First-principles data

Crystal; Case; Method; Remark; Result
pristine (0001) facet of β-phase Si3N4; "surface Si atom (bonded to 3 N, and to O of the adsorbate; 0.3 Å below the adsorbate-free surface's top heavy atom; Si-N 1.61 to 1.81 Å, Si-adsorbate O 1.78 Å) beside intact adsorbed CO2, surface coverage 0.67 nm⁻²"; PBEsol ΔSCF on r²SCAN+rVV10 geometries; "its lab check passed, but had no case like this; the surface is metastable, as it has a lower form"; "EB(Si 2p3/2) (adsorbate-free surface E_vac = 0, calibrated to one experimental line) 107.21 eV; Si 2p3/2 CLS relative to the substrate component 0.49 eV"
bare TiO2 anatase (101) surface; Si atom (bonded to 3 H and N) of intact adsorbed SiH3(NiPr2), surface coverage 0.86 nm⁻²; HSE06 ΔSCF on r²SCAN+rVV10 geometries; its lab check passed, but had no case like this; EB(Si 2p3/2) (adsorbate-free surface E_vac = 0, calibrated to one experimental line) 106.36 eV
pristine C54 TiSi2(001); "surface Si atom (bonded to 2 Si and 3 Ti, and to C of the adsorbate; level with the adsorbate-free surface's top heavy atom) beside intact adsorbed COS, surface coverage 0.64 nm⁻²"; RPBE ΔSCF on r²SCAN+rVV10 geometries; "its lab check passed, but had no case like this; the thin slab distorts; the surface is metastable, as it has a lower form; partly dissociated, with a bond stretched by over 18%"; "EB(Si 2p3/2) (EF = 0, calibrated to one experimental line) 99.46 eV; Si 2p3/2 CLS relative to the substrate component 0.38 eV"
α-cristobalite SiO2 (101) with silanol number αOH = 4.9 nm⁻² (single silanols); "Si atom (in C4H13N2O3Si; bonded to H and 2 N, and to O of the surface) of the adsorbed product of the step O-SiH(NMe2)2* + O3 → O-SiH(NMe2)(NMeCH2-OOOH)* (earlier: SiH(NMe2)3 binds at O-H and loses NMe2 as HNMe2), surface coverage 0.61 nm⁻²"; PBEsol ΔSCF on r²SCAN+rVV10 geometries; "its lab check passed, but had no case like this; the product may have lower forms"; "EB(Si 2p3/2) (adsorbate-free surface E_vac = 0, calibrated to one experimental line) 107.32 eV; Si 2p3/2 CLS relative to the substrate component -1.08 eV"
Si0.5Ge0.5(100)-(2×1) slab whose dimer atoms each carry one H; "surface Si atom (bonded to 2 Si and Ge, and to In of the adsorbate; level with the adsorbate-free surface's top heavy atom) beside the adsorbed product of the step Si-H* + InMe3 → Si-InMe2* + CH4, surface coverage 0.82 nm⁻²"; HSE06 ΔSCF on r²SCAN+rVV10 geometries; "its lab check passed, but had no case like this; one random arrangement of the alloy; the product may have lower forms"; "EB(Si 2p3/2) (adsorbate-free surface E_vac = 0, calibrated to one experimental line) 103.80 eV; Si 2p3/2 CLS relative to the substrate component -0.20 eV"
clean (100) surface of MgO; "Si atom (in Cl3Si; bonded to 3 Cl, and to O of the surface) of the adsorbed product of the step Si2Cl6 → SiCl3* + SiCl3* (SiCl3 = trichlorosilyl), surface coverage 0.71 nm⁻²"; r²SCAN ΔSCF on r²SCAN+rVV10 geometries; "its lab check passed, but had no case like this; the product may have lower forms"; EB(Si 2p3/2) (adsorbate-free surface E_vac = 0, calibrated to one experimental line) 108.24 eV
Si(111), with one Cl on each top Si atom; "surface Si atom (bonded to 2 Cl, and to 2 F of the adsorbate; 2.4 Å above the adsorbate-free surface's top heavy atom) beside reacted ClF3 (split into Cl (on Si), 2 × F (on Si) and Cl2FSi (with Cl2Si from the slab, with no bond to the surface)), coverage 0.87 per nm²"; PBEsol ΔSCF on r²SCAN+rVV10 geometries; other products may be lower; "EB(Si 2p3/2) (adsorbate-free surface E_vac = 0, calibrated to one experimental line) 109.52 eV; Si 2p3/2 CLS relative to the substrate component 4.38 eV"
adsorbate-free W(110); Si atom (bonded to H and 3 N) of intact adsorbed SiH(NMe2)3, surface coverage 0.88 nm⁻²; r²SCAN ΔSCF on r²SCAN+rVV10 geometries; "its lab check passed, but had no case like this; at best metastable, as a reacted form is lower"; EB(Si 2p3/2) (EF = 0, calibrated to one experimental line) 101.56 eV